transition-state theory on r2SCAN+rVV10 gives the reaction O-H* + GaCl3 → O-GaCl2* + HCl at a full inhibitor layer of (dimethylamino)trimethylsilane (bound by SiMe3(NMe2) + H* → SiC3H9* + C2H7N; 2.5 per nm²) on amorphous HfO₂ surface with an OH density of 6.7 nm⁻² (1.19 nm² supercell, gas pressure 10 Pa) (remark: not checked against measurements; from a constrained structure, not a true saddle; one patch of a glass that a learned potential made; the top may be a constrained point on the way into the layer; with estimated vibrations) a k_B T² d ln k/dT for the reaction from the adsorbed state at 250 °C of 1.60 eV, a log10 A (s⁻¹), reaction from the adsorbed state, 250 °C of 13.1, a log10 of the first-order rate constant for reaction of the adsorbed species, in s⁻¹, at 250 °C of -2.3 and a decadic logarithm of the reaction probability per incident molecule at 250 °C of -2.4.
transition-state theory on optB88-vdW//r2SCAN+rVV10 predicts that the reaction MoCl5 → MoCl4* + Cl* at a full inhibitor layer of phenol (bound by phenol → C6H5O* + ½ H2; 5.6 per nm²) on clean TiN(100) surface (1.78 nm² supercell, gas pressure 10 Pa) (remark: not checked against measurements; from a constrained structure, not a true saddle; its electronic state is in doubt; the adsorbed precursor is ionized, so this holds only at about one per cell; the top may be a constrained point on the way into the layer; with estimated vibrations) has a k_B T² d ln k/dT for the reaction from the adsorbed state at 400 °C of 5.24 eV and a log10 of the first-order rate constant for reaction of the adsorbed species, in s⁻¹, at 400 °C of -28.5.
transition-state theory on optB88-vdW//r2SCAN+rVV10 gives the reaction acetone → acetone* (bound by its C and its O, with one of the surface's OH pulled off it and onto the C in the product's settled form) on amorphous Al₂O₃ surface with an OH density of 7.2 nm⁻² (1.11 nm² supercell, gas pressure 10 Pa) (remark: r2SCAN+rVV10 missed its lab check on sticking probabilities; a lower path may exist; includes a surface proton's move; one patch of a glass that a learned potential made; the slab has a lower form) a k_B T² d ln k/dT for the reaction from the adsorbed state at 250 °C of 1.12 eV, a log10 of the first-order rate constant for reaction of the adsorbed species, in s⁻¹, at 250 °C of 1.2 and a log10 of the forward rate per site in s⁻¹ at 250 °C, ignoring the reverse reaction of -2.4.
transition-state theory on optB88-vdW//r2SCAN+rVV10 gives the reaction HfCl4 → HfCl3* + Cl* (opening one of the surface's Si-O bonds) on dried amorphous SiO2, with strained, exposed Si and 1.4 free OH per nm² (1.45 nm² cell, gas at 10 Pa) (remark: r2SCAN+rVV10 missed its lab check on sticking probabilities; a higher saddle may lie on the way; one patch of a glass that a learned potential made; the slab has a lower form) a k_B T² d ln k/dT for the reaction from the adsorbed state at 250 °C of 0.38 eV, a log10 of the first-order rate constant for reaction of the adsorbed species, in s⁻¹, at 250 °C of 9.2, a lg(k_rev/s⁻¹), T = 250 °C of -7.0 and a decadic logarithm of the reaction probability per incident molecule at 250 °C of 0.0.
transition-state theory on HSE06-D3(BJ)//r2SCAN+rVV10 gives the reaction WF5* + H2 → WHF4* + HF on NH₂/NH-terminated a-Si₃N₄ (4.3 and 4.3 groups/nm², respectively) following N–H* + WF₆(g) → N–WF₅* + HF(g) (1.16 nm² supercell, gas pressure 10 Pa) (remark: not checked against measurements; its edge-sharing tetrahedra may be unusually reactive; one patch of a glass that a learned potential made; the precursor's own reaction is doubtful; the slab has a lower form) a k_B T² d ln k/dT for the reaction from the adsorbed state at 250 °C of 1.06 eV, a log10 of the first-order rate constant for reaction of the adsorbed species, in s⁻¹, at 250 °C of 1.7, a lg(k_rev/s⁻¹), T = 250 °C of 10.8, an activation energy from the local Arrhenius slope for gaseous product desorption at 250 °C of 0.56 eV, a log10 of the rate coefficient for desorption of the gaseous product in s⁻¹ at 250 °C of 9.6 and a decadic logarithm of the reaction probability per incident molecule at 250 °C of -12.3.
transition-state theory on rev-vdW-DF2//r2SCAN+rVV10 predicts that the reaction [C4H10O3P]H* + Ru(EtCp)2 → [C4H10O3P]Ru(EtCp)* + EtCpH (Ru(EtCp)2 = bis(ethylcyclopentadienyl)ruthenium) at a full inhibitor layer of butylphosphonic acid (bound by BuPO3H2 + OH* → PC4H10O3* + H2O; 3.8 per nm²) on native-oxide model for ruthenium consisting of a disordered RuO₂ layer on Ru(0001) with 3.8 OH per square nanometre (1.57 nm² supercell, gas pressure 10 Pa) (remark: not checked against measurements; a spectator ligand has slipped on or left its metal; from a constrained structure, not a true saddle; its electronic state is in doubt; one patch of a glass that a learned potential made; with estimated vibrations) has a k_B T² d ln k/dT for the reaction from the adsorbed state at 250 °C of 2.95 eV, a log10 of the first-order rate constant for reaction of the adsorbed species, in s⁻¹, at 250 °C of -14.8, a lg(k_rev/s⁻¹), T = 250 °C of 9.6 and a decadic logarithm of the reaction probability per incident molecule at 250 °C of -27.0.
transition-state theory on rev-vdW-DF2//r2SCAN+rVV10 predicts that the reaction HfCpCl3 → C5H4Cl3Hf* + H* (by C-H scission; HfCpCl3 = trichloro(cyclopentadienyl)hafnium) at a full inhibitor layer of butanethiol (bound by BuSH → C4H9S* + ½ H2; 6.1 per nm²), less one molecule per cell, on clean (110) surface of tungsten (1.48 nm² supercell, gas pressure 10 Pa) (remark: not checked against measurements; the inhibitors move aside, over an unknown barrier; the reference layer relaxed to a lower form; with estimated vibrations) has a k_B T² d ln k/dT for the reaction from the adsorbed state at 250 °C of 1.40 eV, a log10 of the first-order rate constant for reaction of the adsorbed species, in s⁻¹, at 250 °C of -1.3, a lg(k_rev/s⁻¹), T = 250 °C of 1.3 and a decadic logarithm of the reaction probability per incident molecule at 250 °C of -15.9.
transition-state theory on rev-vdW-DF2//r2SCAN+rVV10 predicts that the reaction [C2H5S]* + Mo(CO)6 → [C2H5S]Mo(CO)5* + CO at a full inhibitor layer of diethyl sulfide (bound by Et2S → C2H5S* + C2H5*; 2.6 per nm²) on bare Mo(110) (1.54 nm² cell, gas at 10 Pa) (remark: not checked against measurements; from a constrained structure, not a true saddle; with estimated vibrations) has a k_B T² d ln k/dT for the reaction from the adsorbed state at 250 °C of 0.98 eV, a log10 of the first-order rate constant for reaction of the adsorbed species, in s⁻¹, at 250 °C of -0.5, a lg(k_rev/s⁻¹), T = 250 °C of 9.6 and a decadic logarithm of the reaction probability per incident molecule at 250 °C of -13.3.